- O3 adsorbed on bare GaSb(110), coverage 0.63 per nm², reacted: split into 3 × O (on Ga and Sb), 2 O-O bonds opened: ωB97M-V//r²SCAN+rVV10 (remark: the same calculation in r2SCAN+rVV10 missed its lab check; other products may be lower) reactive adsorption energy from the gas (negative if exothermic) -8.25 eV
- α-quartz SiO2, Li_i–Ga_Si, charge -1, spin 1/2, about C1 symmetry, nucleus: O with 1 Si at 1.58 Å, 1 Li at 1.80 Å and 1 Ga at 2.11 Å, 2.11 Å from the atom with the most spin: DD-PBE0 on HSE06 geometries (remark: this charge is never the stable one) isotropic ¹⁷O hyperfine coupling a -154 MHz, axial ¹⁷O hyperfine coupling b (A∥ = a + 2b) -21.0 MHz, quadrupole coupling eQVzz/h of ¹⁷O -2.78 MHz, net spin on the atom (in its Voronoi cell) 0.141 electrons